La2Ni2GeSi (P-6m2), neutral nickel vacancy (V_Ni) (next to 3 Ge), 24 atoms per supercell
functional: r²SCAN
mean radial displacement of the defect's first coordination shell (positive outward): 0.113 Å
displacement d_max of the most displaced host atom: 0.113 Å

Sc6SbAs3S2 (P-1), neutral arsenic vacancy (V_As) (site 1 of 2), 36 atoms per supercell
functional: r²SCAN
mean radial displacement of the defect's first coordination shell (positive outward): 0.040 Å
displacement d_max of the most displaced host atom: 0.115 Å

HfNb11 (C2/m), neutral Nb vacancy (site 3 of 5), 36-atom cell
functional: r²SCAN
mean radial displacement of the defect's first coordination shell (positive outward): -0.159 Å
displacement d_max of the most displaced host atom: 0.199 Å

Hf5CuZn4 (P4/mmm), neutral Zn vacancy (site 1 of 2), 40-atom cell
functional: r²SCAN
mean radial displacement of the defect's first coordination shell (positive outward): -0.077 Å
displacement d_max of the most displaced host atom: 0.086 Å